First-principles data

We ran LDA on a neutral Na self-interstitial (Na_i) in CsNa2P in Pmmn (32-atom cell, from the pure elements) (remark: doubtful: it includes the strain energy of another functional's geometry) and found that its formation energy E_f is 0.97 eV. We ran HSEsol on the (11-20) surface plane of calcium nitride in P-3m1 (7.7 Å film) and found that its calculated minimum direct energy gap is 1.331 eV. In the lab, bulk Ca3N2 (α, anti-bixbyite, Ia-3) shows a band gap of 1.55 eV. When PtNb2S4Se2 in C2/m is calculated with PBEsol+DMFT, the calculated electronic band gap is 0.00 eV. When Ti replacing Zn (TiZn) in ordered chalcopyrite zinc tin phosphide (1 in 8) is calculated with MS2, the calculated largest gap near E_F is 0.449 eV and the calculated energy separation between the highest filled and lowest empty states is 0.212 eV. In experiments on undoped ZnSnP2 (I-42d), the band gap is 1.66 eV. We ran PBEsol on C replacing P (CP) in Hf4FeP in P4/mcc (1 in 4) and found that its substitution energy is 2.92 eV. When a 2D form of LiH2N in C2/c (3 layers) is calculated with MVS, the reciprocal of the direction-averaged inverse hole effective mass is 1.016 mₑ. When the (100) surface plane of SrCu2As2 in P4/nmm (10.6 Å film) is calculated with optPBE-vdW, the electron work function is 4.09 eV. When In2Al3O8 in C2/m is calculated with r2SCAN, the formation energy is -2.56 eV/atom. When a neutral Mg vacancy in MgAu5Cu4 in P4/mmm (40-atom cell) is calculated with optB88-vdW, the density of states within about 0.4 eV of the Fermi energy is 0.297 states/eV per atom. When As replacing Si (AsSi) in linzhiite (iron disilicide) (1 in 16) is calculated with HISS, the spin polarization around the Fermi energy is -3.14 % and the largest atomic spin magnetic moment is 1.576 μB. When Fe2Al in I4/mmm is calculated with N12 (remark: doubtful: it includes the strain energy of another functional's geometry), the formation energy is -0.24 eV/atom. We ran DSH on BiMoN3 in C2/c and found that its calculated electronic band gap is 1.20 eV.